First-principles data

When Y5Ir2Bi in I4/mcm is calculated with r2SCAN, the volume is 26.0 Å³/atom.
We ran r2SCAN on NaCa3Nb4O12 in Pm and found that its energy of formation is -3.00 eV/atom.
When BaPd2Al2 in P4/nmm is calculated with r2SCAN, the ratio of the second-greatest to the greatest of the three principal plasma energies is 1, the share of sunlight that a flat surface absorbs is 30 %, the transmittance of daylight through a film 10 nm thick is 40 %, the plasmonic quality −ε1/ε2 at 633 nm is 1.02, the reflectance at 633 nm is 69 % and the contrast of the reflectance between polarisations at 633 nm is 12 points.
We ran Boltzmann equation in PET-OMat, on a structure that the potential relaxed and DFT didn't on Pt2VO6 in P42/mnm (temperature: 300) (remark: without scattering by spins) and found that its lattice thermal conductivity along b at 300 K by the Boltzmann equation in a learned potential is 32.95 W/(m K) and its lattice thermal conductivity along c at 300 K by the Boltzmann equation in a learned potential is 39.20 W/(m K).
When La2Tc3Ni in R-3m is calculated with r2SCAN, the net moment is 0.00 μB/atom.
We ran HSE06 on Bi8Zr3Ti5O28 in P1 and found that its volume is 13.8 Å³/atom.
We ran r2SCAN on BaLaNbVO6 in C2/m and found that its volume is 13.1 Å³/atom.
We ran PBEsol on LaPr4Ga in P-3m1 and found that its volume is 32.0 Å³/atom.
When SrNi2Ge in P63/mmc is calculated with PBEsol, from the Fermi surface, the mean plasma frequency is 5.30 eV.
We ran r2SCAN on Zr2AlN in P63/mmc and found that its energy of formation is -1.20 eV/atom.
We ran r2SCAN on W2Mn in I4/mmm and found that its volume is 14.9 Å³/atom.
When NbCuGaAl in Pmmm is calculated with r2SCAN, the net moment is 0.00 μB/atom.